Q: What does r2SCAN shifted to the HSE06 gap give for MgAs2 [I4122, #98]?
A: The long-wavelength refractive index is 3.11, the clamped-ion dielectric permittivity ε(∞) is 9.68, the n at 589 nm is 3.67, the Δn (long-wavelength limit) is 0.047, the optical birefringence at 589 nm is 0.073 and the direct absorption edge (α = 1 μm⁻¹) is 1.77 eV.

Task: estimate the r2SCAN shifted to the HSE06 gap result for Al2Ca2SiO7 [P21, #4].
Answer: long-wavelength refractive index 1.65, clamped-ion dielectric permittivity ε(∞) 2.73, n at 589 nm 1.67, Δn (long-wavelength limit) 0.002, optical birefringence at 589 nm 0.002 and reciprocal dispersive power 63
As measured, Al2Ca2SiO7 (gehlenite, P-421m) has a refractive index of 1.669 (at 589 nm) and a size of the birefringence of 0.011.

Task: estimate the r2SCAN shifted to the HSE06 gap result for Cs2ZnF4 [I4/mmm].
Answer: long-wavelength refractive index 1.55, clamped-ion dielectric permittivity ε(∞) 2.40, n at 589 nm 1.56, Δn (long-wavelength limit) 0.002, optical birefringence at 589 nm 0.002 and reciprocal dispersive power 81

Task: estimate the r2SCAN shifted to the HSE06 gap result for K2Cd(SeO4)2·2H2O [P-1, #2].
Answer: long-wavelength refractive index 1.63, clamped-ion dielectric permittivity ε(∞) 2.64, n at 589 nm 1.64, Δn (long-wavelength limit) 0.021, optical birefringence at 589 nm 0.022 and reciprocal dispersive power 54

Task: estimate the r2SCAN+rVV10 shifted to the HSE06 gap result for C8H10ClN3O2 [P-1, #2].
Answer: long-wavelength refractive index 1.74, clamped-ion dielectric permittivity ε(∞) 3.03, n at 589 nm 1.78, Δn (long-wavelength limit) 0.255, optical birefringence at 589 nm 0.286 and reciprocal dispersive power 25

Task: estimate the r2SCAN shifted to the HSE06 gap result for Y15LuO24 [C2, #5].
Answer: long-wavelength refractive index 1.89, clamped-ion dielectric permittivity ε(∞) 3.56, n at 589 nm 1.92, Δn (long-wavelength limit) 0.001, optical birefringence at 589 nm 0.001 and reciprocal dispersive power 45

Task: estimate the r2SCAN+rVV10 shifted to the HSE06 gap result for ordered Ba0.5Ca0.5S [P4/nmm, #129].
Answer: long-wavelength refractive index 2.13, clamped-ion dielectric permittivity ε(∞) 4.52, n at 589 nm 2.22, Δn (long-wavelength limit) 0.009, optical birefringence at 589 nm 0.013 and reciprocal dispersive power 16

Q: What does r2SCAN+rVV10 shifted to the HSE06 gap give for YPSe3S [P-1]?
A: The long-wavelength refractive index is 2.48, the clamped-ion dielectric permittivity ε(∞) is 6.13, the n at 589 nm is 2.65, the Δn (long-wavelength limit) is 0.171, the optical birefringence at 589 nm is 0.208 and the direct absorption edge (α = 1 μm⁻¹) is 2.69 eV.

Task: estimate the r2SCAN shifted to the HSE06 gap result for RhSrBa2O6 [Fm-3m, #225].
Answer: long-wavelength refractive index 2.56, clamped-ion dielectric permittivity ε(∞) 6.56, n at 589 nm 3.05, direct absorption edge (α = 1 μm⁻¹) 1.76 eV, calculated absorption onset energy minus bandgap 0.54 eV and direct absorption edge (α = 10 μm⁻¹) 1.86 eV

Task: estimate the r2SCAN+U shifted to the HSE06 gap result for V5O9B [Cmc21, #36].
Answer: long-wavelength refractive index 2.00, clamped-ion dielectric permittivity ε(∞) 4.02, n at 589 nm 2.12, Δn (long-wavelength limit) 0.053, optical birefringence at 589 nm 0.078 and direct absorption edge (α = 1 μm⁻¹) 2.65 eV

Q: What does r2SCAN shifted to the HSE06 gap with spin–orbit coupling give for Ba2AtBr3 [P-4m2, #115]?
A: The long-wavelength refractive index is 1.87, the clamped-ion dielectric permittivity ε(∞) is 3.50, the n at 589 nm is 1.92, the Δn (long-wavelength limit) is 0.006, the optical birefringence at 589 nm is 0.007 and the reciprocal dispersive power is 25.

Q: What does r2SCAN shifted to the HSE06 gap give for Sn3Sr2O8 [P63mc, #186]?
A: The long-wavelength refractive index is 1.81, the clamped-ion dielectric permittivity ε(∞) is 3.27, the n at 589 nm is 1.84, the Δn (long-wavelength limit) is 0.067, the optical birefringence at 589 nm is 0.071 and the reciprocal dispersive power is 35.